Calculated properties

compound	symmetry	system	functional	remark	result	observed
monoclinic YSc4N5	C2/m	-	MACE-MPA-0 (machine-learned potential)	-	shear modulus (Hill average) 148.2 GPa; Young's modulus (Hill average) 348.4 GPa; Poisson's ratio (Hill average) 0.176; longitudinal speed of sound in a polycrystal 9.049 km/s; transverse speed of sound in a polycrystal 5.675 km/s; elastic Debye temperature 807.6 K	-
tetragonal niobium arsenide	I41md	constrained to the NbP lattice	GGA-PBE	doubtful	shear modulus (Hill average) 89.32 GPa; Young's modulus (Hill average) 239.1 GPa; elastic constant C11 368.9 GPa; elastic constant C12 232.8 GPa; elastic constant C13 194.5 GPa; elastic constant C33 279.2 GPa	-
Mo2MnSi	Fm-3m	-	MACE-MPA-0 (machine-learned potential)	not the ground state	shear modulus (Hill average) 43.58 GPa; Young's modulus (Hill average) 122.5 GPa; elastic constant C11 242.1 GPa; elastic constant C12 201.4 GPa; elastic constant C44 72.05 GPa; Poisson's ratio (Hill average) 0.405	-
γ-indium monoselenide	-	-	vdW-DF-cx	-	shear modulus (Hill average) 14.62 GPa; Young's modulus (Hill average) 37.32 GPa; elastic constant C11 62.68 GPa; elastic constant C12 20.40 GPa; elastic constant C13 15.14 GPa	-
Pb5Si3C4	Pm	-	PET-OMat-S (machine-learned potential)	-	shear modulus (Hill average) 14.39 GPa; Young's modulus (Hill average) 38.05 GPa	-
tetragonal BaSrOS	P4/mmm	-	MACE-MPA-0+D3(BJ) (machine-learned potential)	-	shear modulus (Hill average) 32.14 GPa; Young's modulus (Hill average) 80.59 GPa; elastic constant C11 109.5 GPa; elastic constant C12 48.47 GPa; elastic constant C13 19.63 GPa; elastic constant C33 101.5 GPa	-
trigonal AlWN2	P-3m1	-	PET-OMat-S (machine-learned potential)	-	shear modulus (Hill average) 198.4 GPa; Young's modulus (Hill average) 490.5 GPa; elastic constant C11 558.8 GPa; elastic constant C12 178.0 GPa; elastic constant C13 151.4 GPa; elastic constant C33 720.8 GPa	-
cubic aluminum arsenide	Fm-3m	constrained to the SnAs lattice	PET-OMat-S (machine-learned potential)	-	shear modulus (Hill average) 16.96 GPa; Young's modulus (Hill average) 37.22 GPa; elastic constant C11 29.94 GPa; elastic constant C12 8.14 GPa; elastic constant C44 22.81 GPa	unstrained AlAs (F-43m): shear modulus 42.4 GPa, Young's modulus 116 GPa